| Formula | Symmetry | Case | Functional | Mean atomic volume [Å³/atom] |
|---|---|---|---|---|
| Ta2RuN | P-6m2 | - | PET-OMat-S (machine-learned potential) | 13.7 |
| tetragonal Si5CGe4 | I-4m2 | at 3 gigapascals | MACE-MPA-0 (machine-learned potential) | 18.5 |